DFT results

We ran r2SCAN+DMFT at 600 K with a fixed double counting, paramagnetic on TiBe (Pm-3m) and found that its paramagnetic DMFT band gap is 0.0 eV, its mass enhancement m*/m from DFT+DMFT is 1.17 and its DMFT local moment μ_loc (instantaneous) is 1.675 μ_B.

When scandium rhodium beryllium boride (Sc2Rh5BeB2) (P4/mbm, #127) (double counting: fixed, bands: pbesol, kelvin: 600) is calculated with PBEsol+DMFT at 600 K with a fixed double counting, paramagnetic, the paramagnetic DMFT band gap is 0.0 eV, the mass enhancement m*/m from DFT+DMFT is 1.07, the γ_DMFT per f.u. is 8.1 mJ/(mol K²), the long-time local moment from DMFT is 0.06 μ_B and the DMFT local moment μ_loc (instantaneous) is 1.238 μ_B.

We ran r2SCAN+DMFT at 600 K with a fixed double counting, paramagnetic on vanadium telluride (V5Te8) (C2/m, #12) and found that its paramagnetic DMFT band gap is 0.0 eV, its largest DMFT instantaneous on-site magnetic moment (z component) is 2.68 μ_B and its maximum persistent local magnetic moment along one axis in the paramagnetic state (DMFT) is 2.31 μ_B.

We ran r2SCAN+DMFT at 600 K with a fixed double counting, paramagnetic on intermetallic La3Co2Ga3 (C2/m, #12) and found that its paramagnetic DMFT band gap is 0.0 eV, its mass enhancement m*/m from DFT+DMFT is 1.13, its largest DMFT instantaneous on-site magnetic moment (z component) is 1.39 μ_B and its maximum persistent local magnetic moment along one axis in the paramagnetic state (DMFT) is 0.10 μ_B.